Computed values

Formula  Symmetry  System  Functional  Theoretical smallest direct gap [eV]
CsSr4YAs4  Cm, monoclinic  NSP calculation  r²SCAN  1.85